Simulation summary

non-crystalline InGaZnO4 formed by cooling at 3 kelvin per picosecond, In atom (with a share of the trapped electrons; neighbours O at 2.20, 2.22 and 2.24 Å; nearest metal Zn at 2.96 Å; 3.88 Å from the defect) at interstitial H (charge -1; as a hydroxyl; nearest metals Zn at 2.3 Å, Ga at 2.3 Å, In at 2.5 Å, Ga at 2.8 Å and In at 2.8 Å)
functional: r²SCAN
remark: such values missed their lab check, which had only other elements; a learned potential made the glass; it may ionize in a larger cell; metals trap two of the electrons, and in HSE06 such forms are almost never as stable as charge +1
¹¹⁵In quadrupole coupling C_Q (eQV_zz/h): -279 MHz
electric field gradient asymmetry parameter: 0.86